Within transition-state theory with Eckart tunneling on r2SCAN-D4//ωB97X-D3(BJ), the gas-phase abstraction Ru(chd)(CO)3 + Br → Ru(cyclo[CH2CHCHCHCHCH])(CO)3 + HBr (chd: 1,3-cyclohexadiene) (remark: not checked against measurements; overstated, as the saddle lies below the reactants) is found to have a log10 of the rate constant in cm³ molecule⁻¹ s⁻¹ (100 °C, high-pressure limit) of -9.6, a log10 of the rate constant in cm³ molecule⁻¹ s⁻¹ (200 °C, high-pressure limit) of -9.5, a log10 of the rate constant in cm³ molecule⁻¹ s⁻¹ (300 °C, high-pressure limit) of -9.5 and a log10 of the rate constant in cm³ molecule⁻¹ s⁻¹ (400 °C, high-pressure limit) of -9.4.